Calculated properties

[WC] VAsP (C2/m): ΔEf = -0.53 eV atom⁻¹
[GGA-PBEsol] cadmoselite (CdSe), +2% biaxial strain in the (10-10) plane: E_strain = 4.863 meV per atom, mean in-plane stress (negative in compression) = 1.388 GPa
[HSE] Zn3Hg2MgO6 (P3m1): me* = 0.19 m_0
[GGA-PBEsol] Pb3SnSe3Te (R3m), -2% biaxial strain in the (0001) plane: E_strain = 5.061 meV per atom, mean in-plane stress (negative in compression) = -1.385 GPa